Simulation summary

Task: estimate the DFT-r2SCAN result for the (20-25) surface of Co3Ni4CuSi16 (R-3m) (no spin).
Answer: surface energy 1.49 J/m2

Task: estimate the DFT-r2SCAN result for the (110) facet of SmAcBe2O5 (C2).
Answer: surface energy 1.28 J/m2

Task: estimate the r2SCAN+rVV10 result for the (201) facet of AlSb (P42/mnm).
Answer: surface energy 0.66 J/m2

Q: What does DFT-r2SCAN give for the (010) facet of ReRuOs (P21/m)?
A: The surface energy is 3.02 J/m2.

Q: What does r2SCAN+U give for the (100) facet of V2SiO4 (Fd-3m)?
A: The surface energy is 1.77 J/m2.

Task: estimate the DFT-r2SCAN result for the (11-20) surface of Cu4InB6Se6 (R-3) (remark: perhaps lowered by a distortion).
Answer: surface energy 0.48 J/m2

Task: estimate the r2SCAN+rVV10 result for the (0001) surface of Cs2Au3 (R-3m).
Answer: surface energy 0.09 J/m2

Task: estimate the DFT-r2SCAN result for the (111) facet of TaNiPt2 (I4/mmm) (no spin).
Answer: surface energy 2.55 J/m2

Q: What does DFT-r2SCAN give for the (20-21) facet of Hf2InP (P63/mmc)?
A: The surface energy is 1.35 J/m2.

Task: estimate the DFT-r2SCAN result for the (10-2) facet of ordered Hf0.5Zr0.5O2 (P21).
Answer: surface energy 1.50 J/m2

Task: estimate the DFT-r2SCAN result for the (0001) facet of ScInTeSe (R3m) (remark: may be polar).
Answer: surface energy 0.39 J/m2

Task: estimate the r2SCAN+rVV10 result for the (0001) facet of SnAs2S2 (R-3m).
Answer: surface energy 0.14 J/m2

Task: estimate the DFT-r2SCAN result for the (001) facet of CaTm5MgS8 (P42/mmc).
Answer: surface energy 0.67 J/m2

Q: What does r2SCAN+rVV10 give for the (11-23) facet of Bi2MoTe2 (R-3m) (remark: perhaps lowered by a distortion)?
A: The surface energy is 0.57 J/m2.

Task: estimate the r2SCAN+rVV10 result for the (100) facet of AgCu2TaTe4 (P-42m).
Answer: surface energy 0.51 J/m2

Task: estimate the DFT-r2SCAN result for the (001) facet of CsSbO3 (C2/m).
Answer: surface energy 0.35 J/m2

Task: estimate the DFT-r2SCAN result for the (110) surface of K4Tl4Al6Si6O24ClF (P23) (remark: may be polar).
Answer: surface energy 1.01 J/m2

Q: What does r2SCAN+rVV10 give for the (10-11) surface of GaAlSi2As2 (P63mc) (remark: may be polar)?
A: The surface energy is 1.18 J/m2.

Task: estimate the DFT-r2SCAN result for the (110) facet of ScSbO4 (P2/c).
Answer: surface energy 1.50 J/m2

Q: What does DFT-r2SCAN give for the (010) facet of Sc2NbB5 (Cmcm)?
A: The surface energy is 3.10 J/m2.

Task: estimate the DFT-r2SCAN result for the (103) surface of Ra2TiO4 (P21/c).
Answer: surface energy 0.71 J/m2

Task: estimate the DFT-r2SCAN result for the (110) facet of LiTl2CrF6 (Fm-3m).
Answer: surface energy 0.30 J/m2

Q: What does DFT-r2SCAN give for the (001) facet of ordered W0.75Mo0.25AlB (Amm2)?
A: The surface energy is 2.08 J/m2.

Task: estimate the DFT-r2SCAN result for the (110) facet of Zn4Be3Ge3O13 (P-43n).
Answer: surface energy 0.99 J/m2